When La<sub>2</sub>NiAu<sub>3</sub>Ge<sub>4</sub> (space group P-4m2) is calculated with DFT (r2SCAN), the colour CIELAB (L*) is 78, the colour CIELAB (a*) is 0.00, the colour CIELAB (b*) is 6 and the colour CIELAB (C*) is 6.

When Rb2Pd4U6Se17 (space group P4/mnc) is calculated with r²SCAN+rVV10, the magnetisation is 0.18 T.

When Ba2PtGa (space group R3m) is calculated with r²SCAN+rVV10, the permittivity at 633 nm (ε1) is -6.2 and the permittivity at 633 nm (ε2) is 9.6.

We ran r²SCAN+rVV10 on Sc4Bi3Te (space group Cmmm) and found that its states at the Fermi level per eV per atom of its element (Sc 3d) is 0.53, its states at the Fermi level per eV per atom of its element (Bi 6s) is 0.002, its states at the Fermi level per eV per atom of its element (Bi 6p) is 0.064, its states at the Fermi level per eV per atom of its element (Te 5s) is 0.003 and its states at the Fermi level per eV per atom of its element (Te 5p) is 0.048.